Computed values

When ordered Cs0.5Rb0.5BiF4 [P2/m] (-1% biaxial strain in the (010) plane) is calculated with CHGNet 0.3.0 (machine-learned potential), the energy relative to the unstrained cell is 0.701 meV/atom and the mean in-plane stress, positive in tension is -0.598 GPa.
We ran DFT (PBEsol) on Bi2O2Se [I4/mmm] (+0.75% uniaxial strain along [001]) and found that its energy relative to the unstrained cell is 0.358 meV/atom and its uniaxial stress, positive in tension is 0.797 GPa.
We ran PET-OMAD-S (machine-learned potential) on ordered Ta0.5Nb0.5WMo [Amm2] (+2% uniaxial strain along [010]) and found that its energy relative to the unstrained cell is 4.084 meV/atom and its uniaxial stress, positive in tension is 4.141 GPa.
When magnesium tin nitride (MgSnN2) [P3m1] (-0.8% biaxial strain in the (11-20) plane) is calculated with MACE-MPA-0 (machine-learned potential), the energy relative to the unstrained cell is 1.095 meV/atom and the mean in-plane stress, positive in tension is -1.508 GPa.
When ordered Ga0.5In0.5P0.5Sb0.5 [R3m] (-1.6% uniaxial strain along [0001]) is calculated with rev-vdW-DF2, the energy relative to the unstrained cell is 2.275 meV/atom and the uniaxial stress, positive in tension is -1.495 GPa.
When ordered HfS0.5Se1.5 [P-3m1] (+2% biaxial strain in the (0001) plane, other dimensions held) is calculated with PBE+D3(BJ), the energy relative to the unstrained cell is 8.318 meV/atom and the mean in-plane stress, positive in tension is 2.797 GPa.
We ran EAM (force field) on Fe3Co2Ni [Cmmm] (-1% uniaxial strain along [010]) (remark: doubtful: it relaxed to a cell whose proportions differ from the given one's by over 8%) and found that its energy relative to the unstrained cell is 0.498 meV/atom and its uniaxial stress, positive in tension is -1.380 GPa.
We ran SevenNet-0 (machine-learned potential) on cadmium zinc telluride (Cd2ZnTe3) [Cmc21] (-1% biaxial strain in the (010) plane) and found that its energy relative to the unstrained cell is 1.035 meV/atom and its mean in-plane stress, positive in tension is -0.477 GPa.
We ran SevenNet-0 (machine-learned potential) on ordered Si2.5Ge0.5P4 [Pm] (+3% biaxial strain in the (010) plane) and found that its energy relative to the unstrained cell is 10.38 meV/atom and its mean in-plane stress, positive in tension is 2.446 GPa.
When hexagonal close-packed Tl (+1% biaxial strain in the (0001) plane, other dimensions held) is calculated with PET-OMAD-S (machine-learned potential), the energy relative to the unstrained cell is 1.285 meV/atom and the mean in-plane stress, positive in tension is 0.701 GPa.
When lead cadmium sulfide (Pb3CdS4) [Pmmm] (-1% biaxial strain in the (001) plane) is calculated with DFT (PBE), the energy relative to the unstrained cell is 1.790 meV/atom and the mean in-plane stress, positive in tension is -1.045 GPa.
When rutile SnO2 (-1% uniaxial strain along [001]) is calculated with DFT (LDA), the energy relative to the unstrained cell is 1.135 meV/atom and the uniaxial stress, positive in tension is -3.005 GPa.
When AsNbO4 [Pna21] (+1.6% uniaxial strain along [001]) is calculated with DFT (PBEsol), the energy relative to the unstrained cell is 1.464 meV/atom and the uniaxial stress, positive in tension is 2.371 GPa.
We ran DFT (PBE) on lithium bismuth niobium oxide (Li2BiNbO6) [Amm2] (-3% uniaxial strain along [010]) and found that its energy relative to the unstrained cell is 3.176 meV/atom and its uniaxial stress, positive in tension is -2.195 GPa.
When the Ag-Cu-Al compound Ag2Cu2Al3 [I4mm] (+0.5% biaxial strain in the (001) plane) is calculated with SevenNet-l3i5 (machine-learned potential) (remark: doubtful: it relaxed to a cell whose proportions differ from the given one's by over 8%), the energy relative to the unstrained cell is 0.095 meV/atom and the mean in-plane stress, positive in tension is 0.230 GPa.
We ran DFT (PBE) on HgAs2O6 [P-31m] (+1.5% biaxial strain in the (0001) plane) and found that its energy relative to the unstrained cell is 5.478 meV/atom and its mean in-plane stress, positive in tension is 4.849 GPa.